First-principles data

PBEsol predicts that neutral Te on the Pd site in CdI2-type PdTe₂ (27 atoms/cell) has a N(E) within ~0.4 eV of E_F of 0.452 states/eV per atom.